Calculated properties

Compound & Space group & Case & experiment & Theory & Result \\
\hline
tetragonal SrRuO3 & I4/mcm, No. 140 & - & SrRuO3 (orthorhombic, Pnma): density = 6.484 g/cm³ & PBEsol & lattice parameter along the a axis 5.489 Å; unit-cell parameter c 7.910 Å; mass density 6.597 g/cm^3; mean nearest-neighbour distance 2.086 Å; mean bond length at the Ru site for 6-fold coordination 1.975 Å \\
rutile SnO2 & P42/mnm & - & a = 4.737, c = 3.185 Å (tetragonal) & PBEsol & lattice parameter along the a axis 4.762 Å; unit-cell parameter c 3.206 Å \\
B1 KCl & - & S_Cl, 1-in-16 replacement & - & PBEsol & lattice parameter along the a axis 6.234 Å; doped-site bond distance d_avg, averaged over the 6 nearest neighbours 3.158 Å; volume change per atom 0.514 % \\
CdCoO2 & R-3m, No. 166 & - & - & PBEsol & lattice parameter along the a axis 3.052 Å; unit-cell parameter c 16.25 Å \\
MgCdZn2O4 & P3m1, No. 156 & N_O (site 4 of 8), 12.5% N substitution & - & PBE & lattice parameter along the a axis 3.336 Å; unit-cell parameter c 22.16 Å; doped-site bond distance d_avg, averaged over the 4 nearest neighbours 2.070 Å; volume change per atom -0.577 % \\
CsRb & P4/mmm, No. 123 & - & - & PBE & lattice parameter along the a axis 5.755 Å; unit-cell parameter c 6.181 Å \\
WSeTe & P-6m2, No. 187 & - & - & PBE+D3(BJ) & lattice parameter along the a axis 3.379 Å; unit-cell parameter c 13.25 Å \\
Sr5Ca3 & I4/mmm, No. 139 & - & - & PBE & lattice parameter along the a axis 8.342 Å; unit-cell parameter c 11.45 Å \\
Sn7Ge & P-43m & P substituting for Ge, 1 in 4 & - & PBE & lattice parameter along the a axis 6.549 Å; doped-site bond distance d_avg, averaged over the 4 nearest neighbours 2.702 Å; volume change per atom 0.051 % \\
YIn3N4 & Pm-3m & O substituting for N (next to 4 In and 2 Y), 1 in 16 & - & LDA & lattice parameter along the a axis 4.686 Å; doped-site bond distance d_avg, averaged over the 6 nearest neighbours 2.390 Å; volume change per atom 0.926 % \\
Zr3Ta3Al2C4 & P-3m1 & - & - & r²SCAN & lattice parameter along the a axis 3.214 Å; unit-cell parameter c 19.41 Å \\
Ti3WSi8 & Pm, No. 6 & Sn_Si (next to 4 Si and 4 Ti), 1-in-32 replacement & - & PBE & lattice parameter along the a axis 3.569 Å; lattice parameter b 7.178 Å; unit-cell parameter c 7.040 Å; doped-site bond distance d_avg, averaged over the 8 nearest neighbours 2.696 Å; volume change per atom 1.671 % \\
PtZnSn2 & P-3m1 & Fe substituting for Pt, 1 in 9 & - & PBE & lattice parameter along the a axis 4.384 Å; unit-cell parameter c 5.218 Å; doped-site bond distance d_avg, averaged over the 8 nearest neighbours 2.663 Å; volume change per atom -0.721 % \\
SnGeO4 & I41md, No. 109 & - & - & PBEsol & lattice parameter along the a axis 6.520 Å; unit-cell parameter c 6.102 Å; mass density 6.538 g/cm^3; mean nearest-neighbour distance 1.918 Å; minimum atomic pair distance r_min 1.881 Å \\
Ge5Si & R3, No. 146 & - & - & PBE & lattice parameter along the a axis 6.969 Å; unit-cell parameter c 19.90 Å \\
B2AsSb & R3m, No. 160 & - & - & LDA & lattice parameter along the a axis 3.508 Å; unit-cell parameter c 17.22 Å \\
SrPbTi2O6 & Pmm2, No. 25 & Nb_Ti, 1-in-8 replacement & - & r²SCAN & lattice parameter along the a axis 3.927 Å; lattice parameter b 7.870 Å; unit-cell parameter c 4.024 Å; doped-site bond distance d_avg, averaged over the 6 nearest neighbours 1.995 Å; volume change per atom 0.520 % \\
In3GaO6 & R3 & Hg substituting for Ga, 1 in 4 & - & LDA & lattice parameter along the a axis 5.396 Å; unit-cell parameter c 14.20 Å; doped-site bond distance d_avg, averaged over the 6 nearest neighbours 2.246 Å; volume change per atom 2.716 % \\
TiSnS4 & C2/m & Ga substituting for Ti, 25% Ga & - & PBE+D3(BJ) & lattice parameter along the a axis 12.51 Å; lattice parameter b 3.565 Å; unit-cell parameter c 6.227 Å; doped-site bond distance d_avg, averaged over the 6 nearest neighbours 2.478 Å; volume change per atom -0.899 % \\
MgS & P63mc, No. 186 & - & - & PBEsol & lattice parameter along the a axis 4.003 Å; unit-cell parameter c 26.02 Å \\
WGeSi & I4mm, No. 107 & Bi_Ge, 1-in-9 replacement & - & PBEsol & lattice parameter along the a axis 3.281 Å; unit-cell parameter c 8.136 Å; doped-site bond distance d_avg, averaged over the 10 nearest neighbours 2.772 Å; volume change per atom 3.047 % \\
CaCdGeP2 & P63mc, No. 186 & Ag_Cd, 1-in-6 replacement & - & PBEsol & lattice parameter along the a axis 3.944 Å; unit-cell parameter c 16.68 Å; doped-site bond distance d_avg, averaged over the 4 nearest neighbours 2.465 Å; volume change per atom -0.915 % \\
LuTe & P63/mmc, No. 194 & - & - & PBEsol & lattice parameter along the a axis 3.999 Å; unit-cell parameter c 7.639 Å \\
Si6C5Ge & P1, No. 1 & - & - & PBE & lattice parameter along the a axis 3.162 Å; lattice parameter b 5.654 Å; unit-cell parameter c 8.625 Å \\